First-principles data

| compound | symmetry | theory | remark | energy of mixing from GaN and GaP in the P63mc structure [meV/atom] |
|---|---|---|---|---|
| Ga4PN3 | P63mc | DFT-LDA | doubtful: it includes the strain energy of another functional's geometry | 160.0 |